Q: What does PBEsol on r²SCAN geometries give for vanadium diffusion by exchange with a vacancy in Mo$_2$C (No. 60) (on Mo's site, paired with a vacancy of Mo, axes a < c < b, rich limits set by the pure elements or spontaneous vacancies, ignoring other compounds) (remark: the same calculation in r2SCAN missed its lab check; a structure wasn't relaxed in its final electronic state; diffusion in real samples may be far faster)?
A: The activation energy for diffusion including vacancy formation in the molybdenum-rich limit is 5.60 eV and the activation energy for diffusion including vacancy formation in the carbon-rich limit is 5.30 eV.

Q: What does PBEsol on r²SCAN geometries give for Pt diffusion by exchange with a vacancy in Pd$_2$Si (No. 189) (on Pd's site, paired with a vacancy of Pd, rich limits set by the pure elements or spontaneous vacancies, ignoring other compounds) (remark: the same calculation in r2SCAN missed its lab check; diffusion in real samples may be far faster)?
A: The activation energy for diffusion including vacancy formation in the palladium-rich limit is 2.92 eV and the activation energy for diffusion including vacancy formation in the silicon-rich limit is 1.77 eV.

Task: estimate the RPBE on r²SCAN geometries result for Co diffusion by exchange with a vacancy in ZrSi$_2$ (No. 63) (on Si's site, paired with a vacancy of Si, axes c < a < b, rich limits set by the pure elements or spontaneous vacancies, ignoring other compounds) (remark: the same calculation in r2SCAN missed its lab check; diffusion in real samples may be far faster).
Answer: activation energy for diffusion including vacancy formation in the zirconium-rich limit 1.12 eV and activation energy for diffusion including vacancy formation in the silicon-rich limit 1.95 eV

Q: What does PBEsol on r²SCAN geometries give for Co diffusion by exchange with a vacancy in Ni$_2$Al$_3$ (No. 164) (on Ni's site, paired with a vacancy of Ni, rich limits set by the pure elements or spontaneous vacancies, ignoring other compounds) (remark: the same calculation in r2SCAN missed its lab check; diffusion in real samples may be far faster)?
A: The activation energy for diffusion including vacancy formation in the nickel-rich limit is 4.80 eV and the activation energy for diffusion including vacancy formation in the aluminum-rich limit is 3.25 eV.

Q: What does RPBE on r²SCAN geometries give for vanadium diffusion by exchange with a vacancy in Ni$_2$Si (No. 62) (on Ni's site, paired with a vacancy of Ni, axes b < a < c, rich limits set by the pure elements or spontaneous vacancies, ignoring other compounds) (remark: the same calculation in r2SCAN missed its lab check; diffusion in real samples may be far faster)?
A: The activation energy for diffusion including vacancy formation in the nickel-rich limit is 2.53 eV and the activation energy for diffusion including vacancy formation in the silicon-rich limit is 1.76 eV.

Q: What does RPBE on r²SCAN geometries give for vanadium diffusion by exchange with a vacancy in NbSi$_2$ (No. 180) (on Nb's site, paired with a vacancy of Nb, rich limits set by the pure elements or spontaneous vacancies, ignoring other compounds) (remark: the same calculation in r2SCAN missed its lab check; an upper bound; diffusion in real samples may be far faster)?
A: The activation energy for diffusion including vacancy formation in the niobium-rich limit is 8.20 eV and the activation energy for diffusion including vacancy formation in the silicon-rich limit is 6.62 eV.

Task: estimate the r2SCAN meta-GGA result for Sn diffusion by exchange with a vacancy in VN (No. 187) (on V's site, paired with a vacancy of V, rich limits set by the pure elements or spontaneous vacancies, ignoring other compounds) (remark: this method missed its lab check; a structure wasn't relaxed in its final electronic state; diffusion in real samples may be far faster).
Answer: activation energy for diffusion including vacancy formation in the vanadium-rich limit 6.55 eV and activation energy for diffusion including vacancy formation in the nitrogen-rich limit 3.84 eV

Task: estimate the optB86b-vdW on r²SCAN geometries result for W diffusion by exchange with a vacancy in ScAl (No. 221) (on Al's site, paired with a vacancy of Al, rich limits set by the pure elements or spontaneous vacancies, ignoring other compounds) (remark: the same calculation in r2SCAN missed its lab check; the whole cell distorts, so it may depend on the cell's size; an upper bound; diffusion in real samples may be far faster).
Answer: activation energy for diffusion including vacancy formation in the scandium-rich limit 3.45 eV and activation energy for diffusion including vacancy formation in the aluminum-rich limit 4.40 eV